Computed values

[HSE06] AsGaGe8 [Imm2]: calculated band gap = 0.7 eV